First-principles data

Within PBEsol, tetragonal PbBiScTe₄ in I4̄m2, #119 is found to have an atomic volume of 33 A^3/atom.
SrPbTi2O6 in Fm-3m (+0.75% uniaxial strain along [111]) was studied in PBE (remark: doubtful), where its CBM effective mass equals 0.63 mₑ.